Calculated properties

[GGA-PBE] MgPtSc (No. 70): calculated band gap = 0.00 eV
[r²SCAN] CsCH3 (No. 186): calculated band gap = 2.34 eV
[r²SCAN] BCaCo4 (No. 191): calculated band gap = 0.00 eV
[HSE] Be2Cl3H (No. 63): calculated band gap = 7.16 eV
[r²SCAN] CuGeSc (No. 216), spin polarisation off: calculated band gap = 0.00 eV
[HSE] IrScTe (No. 216): calculated band gap = 0.19 eV
[HSE] Cs2PdBr5 (P4/mmm): calculated band gap = 1.11 eV
[HSE] F6HfPb (No. 11): calculated band gap = 7.01 eV
[r2SCANh] RaTiO3 (P4mm): calculated band gap = 3.08 eV
[HSE] Te2TlY (No. 166): calculated band gap = 1.15 eV
[GGA-PBE] AlHfPt2 (No. 194): calculated band gap = 0.00 eV
[TASK] Ba3O9ThZr2 (No. 150): calculated band gap = 4.90 eV
[HSE] O5S2Sm2Ti2 (No. 139) (remark: 4f levels left out): calculated band gap = 1.92 eV [experimental value: band gap 2.1 eV]
[r²SCAN] Fe4Na6O9 (No. 5): calculated band gap = 1.77 eV
[GGA-PBE] Ag4Se5Sn3 (No. 5): calculated band gap = 0.13 eV
[HSE] BaZnO2 (P3221): calculated band gap = 3.98 eV